the reaction Rh(MeCp)* → Rh* + (MeCp)* on Rh(100) | harmonic transition-state theory on rev-vdW-DF2 (remark: this method missed its lab check on barriers; a ligand is bound by another atom than usual; an adsorbate's ring lies on the surface, and has nearly left its metal) | log10 of the forward rate constant in s⁻¹ (200 °C): 10.8 | log10 of the forward rate constant in s⁻¹ (300 °C): 11.1 | log10 of the forward rate constant in s⁻¹ (400 °C): 11.4
*CH3OH → *CH2OH + *H on C2H5*-precovered Ru(10-15), 5.9 C2H5* nm⁻², lateral cell area: 1.35 nm² | harmonic transition-state theory on optB88-vdW//rev-vdW-DF2 (remark: the same calculation in rev-vdW-DF2 missed its lab check on clean surfaces' barriers; the layer has a lower arrangement that the search missed; the barrier may be too high, as the path starts above the reactants' lowest state; the layer rearranges into a higher form than its reference, and a lower one may exist; the search may have missed a lower arrangement of the layer) | log10 of the forward rate constant in s⁻¹ (200 °C): 0.7 | log10 of the forward rate constant in s⁻¹ (300 °C): 2.7 | log10 of the forward rate constant in s⁻¹ (400 °C): 4.1 | log10 of the reaction probability per collision from the gas (300 °C, if the layer doesn't block it): -10.1